Simulation summary

At the SCAN+rVV10 level, trigonal Ga2Al2NP3 (P3m1, trigonal) shows a hole effective mass (harmonic mean over directions) of 0.335 mₑ.